Simulation summary

hydroxylated hexagonal La2O3(0001), with 10.0 OH per nm², reaction O-La(C5H5)2* + H2O → O-La(C5H5)(OH)* + CpH (co-reactant's ligand exchange; following O-H* + LaCp3 → O-La(C5H5)2* + CpH; the grafted La is bonded to one O and two OH of the surface), 1.20 nm² cell | r2SCAN+rVV10 (remark: the reference surface relaxed to a lower form; the surface rearranged as it relaxed) | Bader charge of reacting La (TS) 2.06 e | Bader charge of reacting O (TS) -1.24 e | Bader charge of reacting H (TS) 0.40 e